compound, symmetry, case, functional, result
trigonal ThNa2As2, No. 164, in the unit cell of Na2ThP2, MACE-MPA-0 (machine-learned potential), isotropic shear modulus μ (Hill approximation) 25.19 GPa; aggregate Young's modulus Y (VRH) 66.77 GPa; C11 102.7 GPa; C12 50.17 GPa; C13 48.33 GPa; C33 80.36 GPa
In3Al2BAs6, P3m1, -, MACE-MPA-0 (machine-learned potential), isotropic shear modulus μ (Hill approximation) 23.56 GPa; aggregate Young's modulus Y (VRH) 62.88 GPa; C11 102.2 GPa; C12 50.65 GPa; C13 37.33 GPa; C33 114.7 GPa
orthorhombic Zn3Mg2O5, No. 44, -, MACE-MPA-0 (machine-learned potential), isotropic shear modulus μ (Hill approximation) 43.33 GPa; aggregate Young's modulus Y (VRH) 116.3 GPa; ν_VRH 0.342; polycrystalline longitudinal elastic wave velocity vl 6.418 km/s; S-wave velocity of the polycrystalline material 3.143 km/s; Debye characteristic temperature from elastic data 455.4 K
rhombohedral SnIn2Au4Ca, No. 166, -, PET-OMat-S (machine-learned potential), isotropic shear modulus μ (Hill approximation) 7.55 GPa; aggregate Young's modulus Y (VRH) 21.73 GPa; C11 70.14 GPa; C12 53.32 GPa; C13 54.04 GPa; C33 71.11 GPa